Simulation summary

(11-20) rhombohedral MgInAlO4 surface (space group R3m, rhombohedral), 5.0 Å film | PBE | ionization potential (IP) 5.60 eV
In2Al3P3As2 (space group R3m), (11-20) surface, 4.0 Å film | revPBE+D3(BJ) | ionization potential (IP) 5.46 eV